Crystal & Symmetry & Method & Remark & Formation energy referenced to the P1 phases of ZnAl$_2$Se$_3$Te and ZnGa$_2$Se$_3$Te [meV atom⁻¹] \\
\hline
ZnAlGaSe$_3$Te & P1 & HSE06 & doubtful: it includes the strain energy of another functional's geometry & 0.935 \\